We ran r2SCAN+rVV10 + harmonic transition-state theory on rescaled r2SCAN geometries and vibrations on P diffusing interstitially in Ta2N (space group P-31m) (P on the N site with that N atom displaced, fastest direction, in the (001) plane, 1 bar P2, dilute limit, no compound formation) (remark: not checked against measurements; the lowest interstitial has a host atom off its site, which may take a high barrier to reach; in the undisturbed crystal it would dissolve less, bind to vacancies more strongly and perhaps move faster; one saddle of the network is mostly a move of host atoms, with an assumed prefactor; reaching this path from the most stable site may cost more) and found that its log₁₀ of the permeability Φ (atoms m⁻¹ s⁻¹) at 100 °C is -34.8, its log₁₀ of the permeability Φ (atoms m⁻¹ s⁻¹) at 400 °C is -11.7 and its log₁₀ of the permeability Φ (atoms m⁻¹ s⁻¹) at 800 °C is -0.9.